First-principles data

Calculations on a surface Ta atom (bonded to 5 N, and to N of the adsorbate; 0.6 Å below the adsorbate-free surface's top heavy atom; one of 3 alike) beside reacted Sn(NMe2)4 (split into C6H18N3Sn (on Ta) and C2H6N (on Ta)) on distorted cubic TaN(100) without adsorbates (at a coverage of 0.65/nm²) with r2SCAN ΔSCF on r2SCAN+rVV10 geometries (remark: its lab check passed, but had no case like this; the thin slab distorts; the surface is metastable, as it has a lower form; the slab is probably too thin, so it may be 0.4 eV off; its calibration, in a metal, may not carry over; other products may be lower) yield a Ta 4f7/2 BE (vs. E_F, one-point calibration to experiment) of 24.02 eV.
Calculations on a surface Ta atom (bonded to 10 Ta, and to 2 C and W of the adsorbate; 0.1 Å above the adsorbate-free surface's top heavy atom) beside reacted W(CO)6 (split into C5O5W (on Ta) and CO (on Ta)) on pristine Ta(110) (at a coverage of 0.81/nm²) with r2SCAN ΔSCF on r2SCAN+rVV10 geometries (remark: its lab check passed, but had no case like this; other products may be lower) yield a Ta 4f7/2 BE (vs. E_F, one-point calibration to experiment) of 22.32 eV, a Ta 4f7/2 chemical shift referenced to the substrate's own Ta 4f7/2 line of 0.76 eV, a Ta 4f7/2 XPS shift due to initial-state effects, measured from the substrate's own peak of 0.68 eV and a relaxation contribution to the Ta 4f7/2 chemical shift with respect to the substrate peak of 0.08 eV.